Calculated properties

Within PBEsol on HSE06 geometries, an Al_Y center in cubic O₃Y₂ in Ia3̄ (charge +2, spin 1, on the Y site with 6 O at a mean 2.28 Å, about C2 symmetry, nucleus: Y with 6 O at 2.24 to 2.37 Å, 4.96 Å from the atom with the most spin, mean of 2 alike) (remark: the isotropic part lacks core polarization) is found to have an A_iso(⁸⁹Y) of 0.52 MHz and a ⁸⁹Y dipolar hyperfine coupling constant T (A∥ = A_iso + 2T) of -0.60 MHz.